DFT results

Formula & Space group & Theory & net magnetization [μ_B/atom] \\
\hline
HP3Sr5 & No. 193 & r2SCAN+rVV10 & 0.00 \\
BiNa2SbSe4 & No. 11 & r2SCAN & 0.00 \\
N2NaO2Sc2Zr & No. 166 & r2SCAN+rVV10 & 0.00 \\
AlHf4N5 & No. 156 & r2SCAN & 0.00 \\
BaN5PSi2 & No. 19 & r2SCAN+rVV10 & 0.00 \\
CaCu2H6Na & No. 123 & r2SCAN & 0.00 \\
Hf2InPt2Sb & No. 115 & PBEsol & 0.00 \\
OS3Zn4 & No. 215 & r2SCAN & 0.00 \\